Simulation summary

Hf(NO3)4 adsorbed on clean Co(0001) surface (0.84 nm² supercell) was studied in r2SCAN+rVV10 (remark: a lower, reacted state exists), where its d_min(N_molecule–Co_surface) equals 1.99 Å, its d_min(O_molecule–Co_surface) equals 2.00 Å, its largest relative N–O bond length change (elongation) in the adsorbed molecule equals 20 % and its net charge of the adsorbed molecule by Bader charge analysis equals -1.49 e.